Calculated properties

Sc3ZrO6 in P21/m was studied in DFT-r2SCAN, where its λ at the reflectance dip equals 430 nm and its dip reflectance equals 8 %. monoclinic Au3Ba3Zn8 in C2/m was studied in DFT-r2SCAN, where its volume-normalized absorption cross section of a small nanosphere in water (400–700 nm) equals 22 μm²/μm³ and its volume-normalized absorption cross section of a small nanosphere in water (700–1350 nm) equals 4.8 μm²/μm³. Within DFT-r2SCAN, orthorhombic NbPt2V in Cmmm is found to have a maximum local spin magnetic moment μ_spin within a sphere of 1.54 Bohr magnetons. Sr2CeTa2N6 in I4/mmm was studied in r²SCAN shifted to the HSE06 gap, where its calculated offset of the absorption onset above the band gap equals 0.28 eV, its lowest photon energy with direct absorption coefficient α_dir ≥ 10 μm⁻¹ equals 2.10 eV, its α_dir(589 nm) equals 10 per μm and its limiting efficiency of a 0.5-micrometre-thick solar cell based on the direct absorption spectrum equals 20.9 %. La3Al4Sn2 in C2/m was studied in DFT-r2SCAN, where its real part ε1 of the complex permittivity for 633 nm light equals -0.09 and its imaginary part of the dielectric function at 633 nm equals 17. monoclinic Ga3La2Si2 in C2/m was studied in DFT-r2SCAN, where its bare conduction-electron plasma energy Ep equals 3.94 eV, its minimum unscreened plasma energy over polarizations equals 3.79 eV, its position of the lowest plasmon resonance equals 13.84 eV, its negative of the ratio of the real to the imaginary part of the permittivity at 633 nm equals 0.11, its opaque-surface solar absorptance α_sol equals 37 % and its daylight transmission at 10 nm thickness equals 18 %. Within DFT-r2SCAN, Hf3TiIn2C2 in P3m1 is found to have a ρλ figure of merit along the worst transport axis of 75.9 ×10⁻¹⁶ Ω m². rhombohedral Al2Ca3Ni7 in R-3m was studied in DFT-r2SCAN, where its ρλ figure of merit along the worst transport axis equals 20.7 ×10⁻¹⁶ Ω m².